Computed values

amorphous indium zinc oxide with an atomic In:Zn ratio of 1:1, O atom (bonded to 3 In and 1 Zn; 3.80 Å from the defect) at interstitial H (charge -1; as H on metal; nearest metals In at 1.8 Å, Zn at 2.6 Å, In at 3.1 Å, Zn at 3.1 Å and Zn at 3.1 Å) by DFT-r2SCAN (remark: such values missed their lab check; a learned potential made the glass; usually not the lowest form at this charge; the sign means little, as η is near 1) → quadrupole coupling C_Q of ¹⁷O 1.46 MHz, field-gradient asymmetry η 0.99
amorphous In-Ga-Zn-O (In:Ga:Zn = 1:3:6), O atom (bonded to 1 In, 1 Ga and 2 Zn; 3.47 Å from the defect) (the higher in coupling of 2 such) at an O vacancy with one H 3.6 Å away (charge -1; as H on metal; the missing O was bonded to 4 Zn; the metals nearest to the vacant site are Zn at 1.6 Å, In at 1.6 Å, Zn at 1.9 Å, Zn at 3.3 Å and Zn at 3.5 Å) by LAK on r2SCAN geometries (remark: such values missed their lab check; a learned potential made the glass; metals trap two of the electrons, and in HSE06 such forms are almost never as stable as charge +1; the sign means little, as η is near 1) → quadrupole coupling C_Q of ¹⁷O 2.87 MHz